Calculated properties

With harmonic transition-state theory on r2SCAN+rVV10//rev-vdW-DF2, we obtain for the reaction RhH(CO)2* → Rh(CO)2* + H* on Rh(111) (remark: the same calculation in rev-vdW-DF2 missed its lab check on barriers; the slab's lower magnetic state isn't used) a log10 of the forward rate constant in s⁻¹ (200 °C) of 11.7, a log10 of the forward rate constant in s⁻¹ (300 °C) of 12.0, a log10 of the forward rate constant in s⁻¹ (400 °C) of 12.3 and a log10 of the backward rate constant in s⁻¹ (300 °C, per site at unit coverages) of 10.7.
With RPBE//rev-vdW-DF2, we obtain for the reaction Si3H8* + Cl* → SiH3SiH2SiH2* + HCl* on Si-terminated TiSi(210) (axes b < c < a) (remark: an adsorbate has partly split; a lower path, on which other bonds change too, may exist) an activation barrier from the separately adsorbed reactants of 1.57 eV.
With ωB97M-V//ωB97X-D3(BJ), we obtain for the gas-phase proton-transfer reaction Ga(CH₃)₃ + HI → Ga(CH₃)₂I + CH₄ a reaction enthalpy at 298 K of -157.1 kJ/mol, a Gibbs energy of reaction at 100 °C and 1 bar of -154.2 kJ/mol, a Gibbs energy of reaction at 200 °C and 1 bar of -153.5 kJ/mol, a Gibbs energy of reaction at 300 °C and 1 bar of -152.5 kJ/mol and a Gibbs energy of reaction at 400 °C and 1 bar of -151.5 kJ/mol.
With B3LYP-D4/C-PCM, we obtain for the second intermediate in the aqueous cleavage of the Si-Si bond of Si(OH)2-Si on an edge of a ten-atom cage cut from silicon and capped with H, as on a (100) face (a cluster model of silicon) by HF (3 further explicit waters, etchant at 1 mol/L, associative path; at this point: with the bond broken and a new group on the center) a Si-Si distance (bond to the leaving group) of 4.148 Å, a Si-F distance (new bond) of 1.627 Å and an angle between the new bond and the bond to the leaving group of 97 degrees.
With LAK on r2SCAN geometries, we obtain for an In atom (bonded to 6 O; 2.68 Å from the defect) at interstitial H (charge +1; as a hydroxyl; nearest metals Zn at 2.3 Å, Zn at 2.4 Å, Zn at 2.5 Å, In at 2.5 Å and In at 2.7 Å) in amorphous InGaZnO4 (remark: such values missed their lab check, which had only other elements; a learned potential made the glass) a quadrupole coupling C_Q of ¹¹⁵In of -171 MHz.
With transition-state theory on r2SCAN+rVV10, we obtain for the etch step Cl2(g) → Cl (on 1 Mg) + Cl (on 1 O) (Cl2 breaking its Cl-Cl bond) on bare MgO(100) slab (computational cell spanning 1.41 nm² in the surface plane) (remark: not checked against measurements; a lower path may exist) a log10 of the rate of crossing the barrier in s⁻¹ (from the gas at 1 Torr, per free site, 250 °C) of 0.5, a log10 of the rate of crossing the barrier in s⁻¹ (from the gas at 1 Torr, per free site, 600 °C) of 1.4, a log10 of the rate constant of crossing the barrier in s⁻¹ (from the adsorbed state, 25 °C) of -2.6, a log10 of the rate constant of crossing the barrier in s⁻¹ (from the adsorbed state, 250 °C) of 3.9 and a log10 of the rate constant of crossing the barrier in s⁻¹ (from the adsorbed state, 600 °C) of 7.3.
With r2SCAN, we obtain for wurtzite GaN containing 33.3 at.% lutetium relative to total cations ((0001) layer biaxially strained by -2%, one quasi-random Ga₃₂Lu₁₆N₄₈ structure, one polar domain) (remark: not checked against measurements) a piezoelectric constant e33 of 1.08 C/m², a piezoelectric constant e31 of -0.59 C/m², a piezoelectric constant e15 of -0.41 C/m² and a piezoelectric constant e31,f of a clamped film of -1.09 C/m².
Calculations on the loss of one Si atom from adsorbed SiCH₃ to the Mo(110) surface, leaving CH₃* and Si*, at a carbon precoverage of 12.5 atoms per nm² (1.12 nm² of surface per periodic cell) with harmonic transition-state theory on RPBE//rev-vdW-DF2 (remark: the surface itself rearranges; the layer rearranges into a lower form than its reference; an adsorbed state may be short-lived; the layer has a lower arrangement that the search missed; the barrier may be too high, as the path starts above the reactants' lowest state; counts from the reactant's rearranged layer; the top may be too high, as its layer is in a higher form than the reactant's; may include a further rebuilding of the surface; the barrier may be too low, as DFT didn't follow the whole path) yield a log10 of the backward rate constant in s⁻¹ (300 °C, per site at unit coverages) of -10.0.
Calculations on As on Al's site in alpha-AlF3 (R-3c) with DD-RSH-CAM yield an emission width at 300 K (hole capture at charge -1) of 1.04 eV.
Calculations on the reaction HF(g) → HF(surface, split or whole) on reorganized amorphous SiO₂ surface with fluorine after HF adsorption to a coverage of 0.7 nm⁻² (simulation cell with a 1.45 nm² cross-section parallel to the surface) with r2SCAN+rVV10 (remark: not checked against measurements; a rebuilt layer, which a real surface needn't reach; one patch of a glass that a learned potential made) yield a mean reaction energy (from zero up to this coverage) of -1.06 eV.
Calculations on an O atom (bonded to 1 In, 1 Ga and 1 Zn; 3.67 Å from the defect) at interstitial H (charge -1; as a hydroxyl; nearest metals Zn at 2.6 Å, In at 2.6 Å, In at 2.7 Å, Ga at 2.8 Å and Ga at 3.1 Å) in amorphous In-Ga-Zn oxide (In:Ga:Zn = 4:2:3) with r2SCAN (remark: such values missed their lab check; a learned potential made the glass; it may ionize in a larger cell; metals trap two of the electrons, and in HSE06 such forms are almost never as stable as charge +1) yield a quadrupole coupling C_Q of ¹⁷O of 5.50 MHz and a field-gradient asymmetry η of 0.28.
Calculations on atomic O adsorbed on fluorinated bixbyite Y2O3(111), with 3.1 bridging F per nm² (surface concentration 0.52E14 cm-2) with rev-vdW-DF2//r2SCAN+rVV10 (remark: not checked against measurements) yield an adsorption energy (negative if bound) of -3.25 eV and an adsorption energy (against half a free O2 molecule) of -0.17 eV.
With HISS, we obtain for the complex formed by a substitutional Ag dopant and a H interstitial (Ag_Si–Hᵢ) in diamond cubic Si (N↑ − N↓ equivalent to 2 μB at q = 0 and 1 μB at q = -1) (remark: the spin is unsure) a mass-weighted displacement ΔQ between the charge states (0/-1) of 2.78 amu^½ Å and a largest displacement of an atom between the charge states (0/-1) of 0.36 Å.
With RPBE, we obtain for NiAs-type AuSn a lattice constant a of 4.4598 Å and a lattice constant c of 5.7232 Å. Measurements on it find a = 4.323, c = 5.523 Å (NiAs (B8) type, powder, X-ray diffraction).
With r2SCAN-D4//PBE0-D3(BJ), we obtain for the gas-phase reaction Al(NMe2)(OiPr)2 → Al(NMe2)(OiPr) + OiPr (remark: not checked against measurements) a bond dissociation enthalpy at 298 K of 454.4 kJ/mol.
With r2SCAN on HSE06 geometries, we obtain for Zn on In's site in bixbyite In2O3 (Ia-3) (charge 0, spin 1/2, on the In site with 6 O at a mean 2.19 Å, about C2 symmetry, nucleus: In with 6 O at 2.12 to 2.24 Å, 4.93 Å from the atom with the most spin, mean of 2 alike) (remark: a lower, rearranged state exists; the isotropic part lacks core polarization) an isotropic ¹¹⁵In hyperfine coupling a of -16.9 MHz and an axial ¹¹⁵In hyperfine coupling b (A∥ = a + 2b) of 0.62 MHz.
With r2SCAN, we obtain for wurtzite AlN containing 16.7 at.% gadolinium relative to total cations ((0001) layer biaxially strained by -1%, one Al₄₀Gd₈N₄₈ quasirandom cell, no configurational averaging) (remark: the same calculation in r2SCAN+rVV10 missed its lab check) an optical permittivity perpendicular to c of 4.82 and an optical permittivity along c of 4.95.
With ωB97M-V/SMD//B3LYP-D4 with 12 explicit outer waters, we obtain for [GeF₃(OH)₂]- (solvent: water) (trigonal-bipyramidal coordination, total spin 0) a total intrinsic atomic orbital charge on the outer waters of -0.11 e.
With rev-vdW-DF2//r2SCAN+rVV10, we obtain for the reaction RuO4 → RuO4* (between the inhibitors) at a full inhibitor layer of benzotriazole (bound by benzotriazole → C6H4N3* + ½ H2; 4.7 per nm²), less one molecule per cell, on bare (111) face of copper (cell footprint 1.48 nm²) (remark: not checked against measurements; the adsorbed precursor is ionized, so this holds only at about one per cell; the inhibitors move aside, over an unknown barrier; the top may be a constrained point on the way into the layer) an activation barrier (from the adsorbed state) of 0.29 eV.
Calculations on an isolated pair of neutral As and Cs atoms (lowest electronic state found, head-on collision, by centre-of-mass energy) with scalar-relativistic ωB97M-V (remark: not checked against measurements) yield a distance of closest approach (at 1 eV) of 2.264 Å, a distance of closest approach (at 3 eV) of 2.060 Å, a distance of closest approach (at 10 eV) of 1.789 Å, a distance of closest approach (at 30 eV) of 1.516 Å, a distance of closest approach (at 100 eV) of 1.200 Å and a distance of closest approach (at 300 eV) of 0.925 Å.
Calculations on interstitial C in beta-Si3N4 (P63/m) (charge 0, spin 1, about Cs symmetry, nucleus: N with 1 C at 1.40 Å, part of the defect and with the most spin) with HSE06 yield a principal ¹⁴N hyperfine value (smallest in size) of -23.3 MHz, a principal ¹⁴N hyperfine value (middle in size) of 37.0 MHz, a principal ¹⁴N hyperfine value (largest in size) of 38.9 MHz and a core-polarization part of the isotropic ¹⁴N hyperfine coupling of -40.2 MHz.
With HSE06, we obtain for O-site F (F_O) in hafnon (HfSiO₄) (charge 0, spin 1/2, about Cs symmetry, nucleus: Hf with 8 O at 2.11 to 2.26 Å, 4.82 Å from the atom with the most spin) (remark: this charge is never the stable one; the isotropic part lacks core polarization) an isotropic ¹⁷⁷Hf hyperfine coupling a of 18.2 MHz and an axial ¹⁷⁷Hf hyperfine coupling b (A∥ = a + 2b) of 1.22 MHz.
Calculations on atomic N adsorbed on Si-terminated MnP-type RhSi(011) (axes b < a < c) with rev-vdW-DF2 yield a shortest bond from adsorbate N to surface Si of 1.79 Å and a shortest bond from adsorbate N to surface Rh of 2.23 Å.
Calculations on the vacancy (V_Ge) in Ge-I (spin magnetic moments of 1 and 2 μB in charge states -1 and -2, respectively, metastable in charge state -1) with HISS (remark: the spin is unsure; such values missed their lab check) yield a vertical emission energy if radiative (electron capture at charge -1) of 0.35 eV, a vertical photoionization energy (electron release from charge -2) of 0.59 eV, a vertical emission energy if radiative (hole capture at charge -2) of 0.47 eV and a vertical photoionization energy (hole release from charge -1) of 0.71 eV.
With rev-vdW-DF2, we obtain for Ti(CH₃CH(CH₃)O)(NH₂)(ads) on TiN(100) (N/Ti termination) a net Bader charge on the adsorbate of -0.06 e, a work function change on adsorption (one adsorbate per 1.07 nm²) of -0.36 eV and a highest harmonic wavenumber of the adsorbate of 3437 cm-1.
Calculations on C on O's site next to F on O's site in beta-Ga2O3 (C2/m) (charge 0, spin 1/2, on the O site with 3 Ga at a mean 1.91 Å and the O site with 3 Ga at a mean 1.87 Å, about C1 symmetry, nucleus: Ga with 1 C at 1.88 Å and 3 O at 1.92 to 1.99 Å, 1.88 Å from the atom with the most spin) with PBEsol on HSE06 geometries (remark: this charge is never the stable one; the isotropic part lacks core polarization) yield an isotropic ⁶⁹Ga hyperfine coupling a of -225 MHz and an axial ⁶⁹Ga hyperfine coupling b (A∥ = a + 2b) of 7.22 MHz.
With LDA, we obtain for Ca-doped polar orthorhombic ZrO₂ (Pca2₁) with Ca on 3.12% of cation sites and charge-compensating vacancies on 1.56% of O sites (ε_biax = -2%, (001) film, one Zr₃₁CaO₆₃ SQS, monodomain, axes: 1 long, 3 along P (P = 0 in fluorite)) (remark: not checked against measurements; functionals disagree widely) a piezoelectric constant e33 of -1.09 C/m².
Calculations on the reaction O-H* + SiMe3(NMe2) → O-SiMe3* + HNMe2 (SiMe3(NMe2) = (dimethylamino)trimethylsilane) on OH-terminated monoclinic HfO₂(1̄11) (2.3 terminal and 2.3 bridging OH nm⁻²) (cell footprint 1.31 nm²) with ωB97M-V//r2SCAN+rVV10 (remark: not checked against measurements; the reference surface relaxed to a lower form) yield a reaction energy (from the separated reactants to the adsorbed products) of -1.51 eV, a reaction energy (from the separated reactants to the separated products) of -1.12 eV and a desorption energy of the gaseous product of 0.39 eV.
Calculations on the aqueous conversion of [RuF3(OH)(H2O)2]⁻ (octahedral, doublet) to [RuF3(OH)]⁻ (square planar, quartet) (balanced by liquid water) with LC-ωPBE-D3(BJ)/SMD//B3LYP-D4 with no outer waters (remark: not checked against measurements) yield a standard Gibbs energy change at 25 °C of 1.5 kJ/mol.
With LAK on r2SCAN geometries, we obtain for a Ga atom (with a share of the trapped electrons; neighbours O at 1.83, 1.90 and 1.91 Å; nearest metal Ga at 2.46 Å; 1.74 Å from the defect) at an O vacancy holding one H (charge -1; as H on metal; the missing O was bonded to 2 Ga and 1 Zn; nearest metals Ga at 1.6 Å, Ga at 1.7 Å, Zn at 2.1 Å, Zn at 2.6 Å and Zn at 3.5 Å) in a-GaZnO (Ga:Zn = 1:2) (remark: such values missed their lab check; a learned potential made the glass; metals trap two of the electrons, and in HSE06 such forms are almost never as stable as charge +1) a quadrupole coupling C_Q of ⁷¹Ga of -20.8 MHz and a field-gradient asymmetry η of 0.31.
With CCSD(T)//ωB97X-D3(BJ), we obtain for the gas-phase dissociation AlMe3(NHMe2) → AlMe2(NHMe2) + CH3 (remark: not checked against measurements) a bond dissociation energy at 0 K of 3.67 eV.
Calculations on perovskite CaTiO3 with 7 Zr for Ti in 8 formula units (one quasi-random cell, stress-free, space group P-1, pseudocubic axes a ≤ b ≤ c, single domain at 0 K and fixed strain) with LDA (remark: the same calculation in r2SCAN+rVV10 missed its lab check; r2SCAN+rVV10 overestimates undoped CaTiO3's permittivity) yield a lowest principal static permittivity of 39.9, a middle principal static permittivity of 42.5 and a highest principal static permittivity of 76.3.